Compound & Space group & Method & Magnitude of the longitudinal piezoelectric coefficient d$_{33}$ along c [pC/N] \\
\hline
Li2GeO3 & Cmc21 & r²SCAN, for one domain at 0 K & 11.0 \\